Calculated properties

We ran r2SCAN+rVV10 on Cs4ZrTe4 [P4_2/nmc, No. 137] and found that its average volume per atom is 50.8 Å3/atom.
We ran r²SCAN on MnP-type tungsten monophosphide and found that its net magnetic moment μ is 0.00 μ_B/atom.